Simulation summary

DFT-r2SCAN gives Sc3In3GaN7 (R3m) a m_e* of 0.39 m_0.
DFT-r2SCAN gives L21 ZrCu2In a formation energy from the elements of -0.3 eV/atom.
r2SCAN-L predicts that Mo2IrRh (P4/mmm) has a formation energy from the elements of -0.2 eV/atom.
HISS gives Pb3SnS4 (R-3m) (+2.4% biaxial strain in (0001), no Poisson relaxation) a calculated smallest valence-to-conduction band gap at the same k-point of 0.859 eV, a ΔE vs. the undeformed cell of 12.17 meV per atom and a direction-averaged in-plane stress σ_ip (positive for tension) of 2.993 GPa.
DFT-HSE06 predicts that CdHfO3 (R-3) (+2.4% biaxial strain in the (10-10) plane) has a calculated smallest valence-to-conduction band gap at the same k-point of 4.479 eV, a ΔE vs. the undeformed cell of 9.472 meV per atom and a direction-averaged in-plane stress σ_ip (positive for tension) of 4.557 GPa.
PET-OMAD-S (machine-learned potential) predicts that magnesium telluride (MgTe) (Fm-3m) has a Hill shear modulus of 30.86 GPa, an E_VRH of 77.43 GPa, an elastic stiffness constant C11 of 104.2 GPa, an elastic stiffness constant C12 of 26.79 GPa, an elastic stiffness constant C44 of 26.51 GPa and a maximum zone-centre vibrational frequency of the computational cell of 179.2 cm⁻¹.
DFT (LDA) predicts that AgGeP (R3m) has a calculated bandgap of 0.0 eV.
MACE-MPA-0 (machine-learned potential) gives Ca2PbSb2 (Immm) a lowest zone-centre optic mode frequency (negative when imaginary) of 47.12 cm⁻¹.
DFT-PBEsol predicts that Ca2AgSi (Fm-3m) has a volume of 23 Å³/atom.
DFT-PBEsol gives ordered KI0.25Cl0.25Br0.5 (I-4) (remark: without LO-TO splitting) a top zone-centre optical mode of 145 cm⁻¹.
DFT-PBEsol gives Pt3HgO6 (Cmmm) a Hill shear modulus of 70.13 GPa, an E_VRH of 189.9 GPa, a Voigt-Reuss-Hill Poisson ratio ν_VRH of 0.354, an aggregate compressional wave velocity V_P of 4.999 km/s and a shear sound speed (polycrystalline) of 2.379 km/s.
PET-MAD-S 1.6 (machine-learned potential) gives CdZn5Se6 (P3m1) a volume of 24 Å³/atom.